{"compound": "HfZn₂GeO₆", "space_group": "R3, rhombohedral", "system": "Nb incorporated on the Ge sublattice (Nb_{Ge}), sublattice concentration 1/4", "method": "DFT-PBEsol", "net magnetic moment of the simulation cell (spin only) [μB]": 0.924}
{"compound": "MnLi₂F₆", "space_group": "P4₂/mnm, tetragonal", "system": "neutral F monovacancy (V_{F}) (site 2 of 2), 36-atom supercell", "method": "PBE+U", "net magnetic moment of the simulation cell (spin only) [μB]": 13, "largest single-site spin moment (m_max) [μB]": 3.724}
{"compound": "ReCs₂Cl₆", "space_group": "Fm3̄m, cubic", "system": "Ga incorporated on the Re sublattice (Ga_{Re}), sublattice concentration 1/4", "method": "DFT-r2SCAN", "net magnetic moment of the simulation cell (spin only) [μB]": 8.002, "largest single-site spin moment (m_max) [μB]": 2.218}
{"compound": "2H-WSe₂", "system": "Bi incorporated on the Se sublattice (Bi_{Se}), sublattice concentration 1/16", "method": "DFT-r2SCAN", "remark": "doubtful: the moment doesn't fit the electron count, so bands are partly filled on this k-mesh", "net magnetic moment of the simulation cell (spin only) [μB]": 0.864, "largest single-site spin moment (m_max) [μB]": 0.121}
{"compound": "ordered Mg₀.₇₅Zn₀.₂₅O", "space_group": "C2/m, monoclinic", "system": "Cu incorporated on the Zn sublattice (Cu_{Zn}), sublattice concentration 1/4", "method": "mBJ", "net magnetic moment of the simulation cell (spin only) [μB]": 1, "largest single-site spin moment (m_max) [μB]": 0.799}
{"compound": "NbLaBa₂O₆", "space_group": "C2/m, monoclinic", "system": "F incorporated on the O sublattice (F_{O}) (4-fold site), x_F = 8.33%", "method": "DFT-PBE", "remark": "doubtful", "net magnetic moment of the simulation cell (spin only) [μB]": 0.352, "largest single-site spin moment (m_max) [μB]": 0.140}
{"compound": "SnPbSSe", "space_group": "R3m, rhombohedral", "system": "neutral Sn on the Se site (Sn_{Se}), 28-atom supercell", "method": "DFT (LDA)", "net magnetic moment of the simulation cell (spin only) [μB]": 0.000, "largest single-site spin moment (m_max) [μB]": 0.000}
{"compound": "ordered Cd₀.₂₅Zn₀.₇₅S", "space_group": "P4̄3m, cubic", "system": "Sb incorporated on the Cd sublattice (Sb_{Cd}), sublattice concentration 1/4", "method": "DFT-PBEsol", "remark": "doubtful", "net magnetic moment of the simulation cell (spin only) [μB]": 0.922}
{"compound": "ZnHgCd₂Se₄", "space_group": "P1, triclinic", "system": "Cu incorporated on the Hg sublattice (Cu_{Hg}), sublattice concentration 1/4", "method": "DFT-PBE", "remark": "doubtful", "net magnetic moment of the simulation cell (spin only) [μB]": 0.444, "largest single-site spin moment (m_max) [μB]": 0.119}
{"compound": "YLaGeO₅", "space_group": "Pc, monoclinic", "system": "N incorporated on the O sublattice (N_{O}) (site 4 of 10), sublattice concentration 1/20", "method": "DFT-PBE", "net magnetic moment of the simulation cell (spin only) [μB]": 1, "largest single-site spin moment (m_max) [μB]": 0.536}
{"compound": "CuPt-ordered Ga2PAs", "space_group": "R3m", "system": "neutral Ga vacancy (next to 1 As and 3 P), 28-atom cell", "method": "DFT-PBEsol", "remark": "doubtful", "net magnetic moment of the simulation cell (spin only) [μB]": 0.000, "largest single-site spin moment (m_max) [μB]": 0.000}
{"compound": "BP", "space_group": "R3m, rhombohedral", "system": "C incorporated on the P sublattice (C_{P}), sublattice concentration 1/25", "method": "r2SCAN+rVV10", "remark": "doubtful", "net magnetic moment of the simulation cell (spin only) [μB]": 0.500, "largest single-site spin moment (m_max) [μB]": 0.021}
{"compound": "Zn₂CaP₂", "space_group": "P3̄m1, trigonal", "system": "neutral interstitial H (Hᵢ), 30-atom supercell", "method": "revPBE+D3", "remark": "doubtful", "net magnetic moment of the simulation cell (spin only) [μB]": 0.102, "largest single-site spin moment (m_max) [μB]": 0.024}
{"compound": "TiSnS3Se", "space_group": "P3m1", "system": "Sb substituting for Sn, 1 in 4", "method": "PBE+D3(BJ)", "remark": "doubtful: the moment doesn't fit the electron count, so bands are partly filled on this k-mesh", "net magnetic moment of the simulation cell (spin only) [μB]": 0.555, "largest single-site spin moment (m_max) [μB]": 0.064}
{"compound": "AlN", "system": "Sn incorporated on the Al sublattice (Sn_{Al}), sublattice concentration 1/24", "method": "DFT-PBEsol", "net magnetic moment of the simulation cell (spin only) [μB]": 0.924, "largest single-site spin moment (m_max) [μB]": 0.175}
{"compound": "ordered Ga₁.₅Al₀.₅O₃", "space_group": "R3, rhombohedral", "system": "Pb incorporated on the Al sublattice (Pb_{Al}), sublattice concentration 1/4", "method": "DFT-PBEsol", "remark": "doubtful", "net magnetic moment of the simulation cell (spin only) [μB]": 0.926}